{"formula": "the aqueous cleavage of the Si-N bond of Si(NHSiH3)2(NH2)-NH2 (a cluster model of silicon nitride) by HO2⁻ (keeping its O-O bond)", "case": "3 further explicit waters, etchant at 1 mol/L, associative path", "xc": "ωB97M-V/SMD//B3LYP-D4", "remark": "this method missed its lab check", "electronic energy change from the separated reactants to transition state 3 (Si-N bond dissociation) [kJ mol⁻¹]": -46.2, "ΔE_el(separated reactants → product complex) [kJ mol⁻¹]": -112.3}
{"formula": "Si–O bond cleavage in SiF3-OSiH3 (a cluster model of SiO2) by H3PO4 together with H3O⁺ in aqueous solution", "case": "extra explicit H2O: 3, etchant: 1 mol/L, preassociated, mechanism: associative", "xc": "ωB97M-V/SMD//B3LYP-D4", "remark": "this method missed its lab check; no saddle was found, so a constrained structure stands in for it", "electronic energy change from the separated reactants to transition state 3 (Si-O bond dissociation) [kJ mol⁻¹]": -3.7}
{"formula": "H2O2-induced oxidation in water of the In–As linkage in an In(OH)2(H2O)–AsH2 cluster representing InAs", "case": "4 more waters included explicitly, 1 mol dm⁻³ etchant, oxidation proceeds stepwise", "xc": "ωB97M-V/SMD//B3LYP-D4", "remark": "this method missed its lab check; the vibrations don't confirm a saddle; includes the metal's uptake of water; the metal may hold too few waters", "electronic energy change from the separated reactants to transition state 3 (In-As bond dissociation) [kJ mol⁻¹]": -337.1}